DFT results

With SevenNet-l3i5 (machine-learned potential), we obtain for rhombohedral NiCoCrTiSb₂ (R3m, #160) (superlattice period 1 + 1) an isotropic shear modulus μ (Hill approximation) of 43.83 GPa, a Hill Young's modulus E_H of 117.1 GPa, an elastic stiffness constant C11 of 176.3 GPa, an elastic stiffness constant C12 of 89.17 GPa, an elastic stiffness constant C13 of 91.62 GPa and an elastic stiffness constant C33 of 173.4 GPa.

Calculations on rhombohedral NbTaLiNaO₆ (R3, #146) (superlattice period 2 + 2) with PBE0@PBE yield a calculated electronic band gap of 5.8 eV.

With PBE, we obtain for B2 MoTa (superlattice period 1 + 1) a mean density of states in a window of roughly ±0.4 eV centred on E_F of 0.715 states/eV per atom, a Drude ħω_p (rms average over x, y and z) of 8.143 eV and a product of resistivity and electron mean free path, averaged over directions of 6.716 10⁻¹⁶ Ω m².

Calculations on SiGe (Pbcm) (2 + 2 superlattice) with Tersoff (force field) yield a mean atomic volume of 21 Å³/atom.